## crystalline Nb₃Ir on HfO₂, with 4.5 O/nm² at the interface
r2SCAN meta-GGA results
remark: a learned potential made the glass; this method failed its lab check
effective gate work function φ_m,eff: 4.093 eV

## RbDyS₂(0001) covered by Pt₂Si₃(0001)
r²SCAN+rVV10 results
remark: this method failed a lab check: work of separation
ideal work of separation (W_sep): 0.37 J m-2

## crystalline Ru₃Ni on HfSiO₄, with 2 O/nm² at the interface
r2SCAN meta-GGA results
remark: a learned potential made the glass
separated-electrode WF: 5.329 eV
work of adhesion W_ad for rigid separation: 1.035 J m-2

## TiTe₂(0001) covered by Ir₂Si(001)
r²SCAN+rVV10 results
ideal work of separation (W_sep): 1.12 J m-2
shortest distance across the interface: 2.60 Å
work function of Ir₂Si minus that of TiTe₂: 0.21 eV